First-principles data

formula & case & functional & remark & oxygen-17 quadrupolar coupling C_Q [MHz] \\
\hline
a-InGaZnO4 (cooling rate 270 K/ps) & O atom (bonded to 1 In and 2 Ga at 1.82 to 2.17 Å), pristine, quenched model 6 & LAK on r2SCAN geometries & such values missed their lab check; a learned potential made the glass & 4.47 \\
amorphous In-Zn oxide (In:Zn = 1:3) & O atom (bonded to 1 In and 3 Zn; 3.45 Å from the defect) at an O vacancy (charge 0; the missing O was bonded to 2 In and 2 Zn; nearest metals Zn at 1.5 Å, In at 1.9 Å, In at 2.4 Å, Zn at 2.6 Å and Zn at 3.0 Å) & LAK on r2SCAN geometries & such values missed their lab check; a learned potential made the glass; it may ionize in a larger cell; includes a lasting rearrangement of the glass & 2.00 \\